clean Pd(111), I atom (bonded to 3 Pd of the surface; one of 2 alike) of reacted SiH2I2 (split into SiH (on Pd), H (on Pd) and 2 × I (on Pd)), surface concentration Γ = 0.95 nm⁻²; r²SCAN ΔSCF on r²SCAN+rVV10 geometries (remark: not checked against measurements; other products may be lower); BE(I 3d5/2) + Φ(adsorbate-free surface) − BE(I 3d5/2, I bonded to Si in SiH2I2 gas): -2.13 eV; I 3d5/2 BE shift, initial-state part (adsorbate-free surface WF added, reference: I bonded to Si in gas-phase SiH2I2): 1.13 eV; electronic relaxation part of the work-function-corrected iodine 3d5/2 XPS shift vs. I attached to Si in SiH2I2 vapour (Φ of the adsorbate-free surface added): -3.26 eV
clean Cu(100), I atom (bonded to 4 Cu of the surface; one of 2 alike) of reacted SiH2I2 (split into SiH2 (on Cu) and 2 × I (on Cu)), surface concentration Γ = 0.99 nm⁻²; r²SCAN ΔSCF on r²SCAN+rVV10 geometries (remark: not checked against measurements; other products may be lower); BE(I 3d5/2) + Φ(adsorbate-free surface) − BE(I 3d5/2, I bonded to Si in SiH2I2 gas): -2.45 eV; I 3d5/2 BE shift, initial-state part (adsorbate-free surface WF added, reference: I bonded to Si in gas-phase SiH2I2): 0.50 eV; electronic relaxation part of the work-function-corrected iodine 3d5/2 XPS shift vs. I attached to Si in SiH2I2 vapour (Φ of the adsorbate-free surface added): -2.95 eV